Q: What does DFT-r2SCAN give for orthorhombic ScGe (space group Cmcm)?
A: The electronic density of states near the Fermi level (within about 0.2 eV) is 0.470 states/eV per atom, the mean Fermi speed is 4.775 10⁵ m/s, the Drude plasma energy ħω_p averaged over directions is 3.961 eV and the bulk resistivity × MFP, directional mean is 16.03 10⁻¹⁶ Ω m².